Within r2SCAN, CaCu6Ga2 [P4/mmm] is found to have an interband ε$_2$ at 0.5 eV of 112, an interband ε$_2$ at 0.75 eV of 64, an interband ε$_2$ at 1 eV of 29, an interband ε$_2$ at 1.25 eV of 21, an interband ε$_2$ at 1.5 eV of 15 and an interband ε$_2$ at 2 eV of 11.

Within r2SCAN, Hf$_3$Re$_2$Tl [P4/mmm] is found to have an interband ε$_2$ at 0.5 eV of 9.1, an interband ε$_2$ at 0.75 eV of 23, an interband ε$_2$ at 1 eV of 21, an interband ε$_2$ at 1.25 eV of 20, an interband ε$_2$ at 1.5 eV of 16 and an interband ε$_2$ at 2 eV of 21.

Within r2SCAN, Rh$_5$AuGa$_4$ [P4/mmm] is found to have an interband ε$_2$ at 0.5 eV of 42, an interband ε$_2$ at 0.75 eV of 30, an interband ε$_2$ at 1 eV of 31, an interband ε$_2$ at 1.25 eV of 26, an interband ε$_2$ at 1.5 eV of 22 and an interband ε$_2$ at 2 eV of 18.

Y$_3$MgAg$_4$ [P4/mmm] was studied in r2SCAN, where its interband ε$_2$ at 0.5 eV equals 88, its interband ε$_2$ at 0.75 eV equals 44, its interband ε$_2$ at 1 eV equals 24, its interband ε$_2$ at 1.25 eV equals 14, its interband ε$_2$ at 1.5 eV equals 7.7 and its interband ε$_2$ at 2 eV equals 5.3.

Within r2SCAN, CuSi$_2$P$_3$ [Imm2] is found to have an interband ε$_2$ at 0.5 eV of 0.34, an interband ε$_2$ at 0.75 eV of 0.29, an interband ε$_2$ at 1 eV of 0.37, an interband ε$_2$ at 1.25 eV of 0.74, an interband ε$_2$ at 1.5 eV of 0.97 and an interband ε$_2$ at 2 eV of 1.7.

Within r2SCAN+rVV10, AuGeTe$_4$ [C2/m] is found to have an interband ε$_2$ at 0.5 eV of 117, an interband ε$_2$ at 0.75 eV of 78, an interband ε$_2$ at 1 eV of 64, an interband ε$_2$ at 1.25 eV of 49, an interband ε$_2$ at 1.5 eV of 33 and an interband ε$_2$ at 2 eV of 14.

Within r2SCAN, BaPdZn$_2$ [Cmcm] is found to have an interband ε$_2$ at 0.5 eV of 54, an interband ε$_2$ at 0.75 eV of 43, an interband ε$_2$ at 1 eV of 26, an interband ε$_2$ at 1.25 eV of 25, an interband ε$_2$ at 1.5 eV of 21 and an interband ε$_2$ at 2 eV of 11.

SrNbO$_3$ [Cmcm] was studied in r2SCAN, where its interband ε$_2$ at 3 eV equals 1.7 and its interband ε$_2$ at 5 eV equals 4.1.

Within r2SCAN, Er$_2$Ni$_3$Si$_5$ [Ibam] is found to have an interband ε$_2$ at 0.5 eV of 62, an interband ε$_2$ at 0.75 eV of 45, an interband ε$_2$ at 1 eV of 37, an interband ε$_2$ at 1.25 eV of 27, an interband ε$_2$ at 1.5 eV of 21 and an interband ε$_2$ at 2 eV of 17.

Within r2SCAN, La$_5$NiAu$_2$ [Pbam] is found to have an interband ε$_2$ at 0.5 eV of 98, an interband ε$_2$ at 0.75 eV of 63, an interband ε$_2$ at 1 eV of 41, an interband ε$_2$ at 1.25 eV of 30, an interband ε$_2$ at 1.5 eV of 25 and an interband ε$_2$ at 2 eV of 18.

Within r2SCAN, ErGa$_3$ [Pm$\bar{3}$m] is found to have an interband ε$_2$ at 3 eV of 14 and an interband ε$_2$ at 5 eV of 6.3.

Within r2SCAN, Ca$_4$Cu$_2$Ag$_5$ [P2/m] is found to have an interband ε$_2$ at 0.5 eV of 100, an interband ε$_2$ at 0.75 eV of 36, an interband ε$_2$ at 1 eV of 20, an interband ε$_2$ at 1.25 eV of 19, an interband ε$_2$ at 1.5 eV of 19 and an interband ε$_2$ at 2 eV of 9.7.